Computed values

formula; system; method; remark; result
isolated slab with 6 metal-atom layers built from bulk antipolar Pbca HfO2 in the (100) orientation; (a, b, c) = (10.0, 5.2, 5.0) Å for indexing, bare slab in a (1 × 2) simulation cell; r²SCAN+rVV10; "not checked against measurements; the k-mesh can miss a band edge"; EA (bulk band edge, mean of both faces) 3.04 eV
t-ZrO2 (112) slab in vacuum (P42/nmc, 8 cation layers); Miller indices based on a 3.6 × 3.6 × 5.2 Å unit cell, each surface carrying 1 extra O in peroxide form per 37 Å² cell; one-shot HSE06 on r²SCAN+rVV10 orbitals and geometries; "not checked against measurements; the k-mesh can miss a band edge"; EA (bulk band edge, mean of both faces) 2.38 eV
a free-standing (010) film of 12 cation layers cut from monoclinic (P21/c) Hf0.5Zr0.5O2; Hf and Zr in alternate planes, bare; r²SCAN+rVV10; "not checked against measurements; the k-mesh can miss a band edge"; "electron affinity (E_vac − bulk E_C), higher-E_vac face 3.91 eV; electron affinity χ of the lower-E_vac face, referenced to the bulk conduction band minimum 3.83 eV"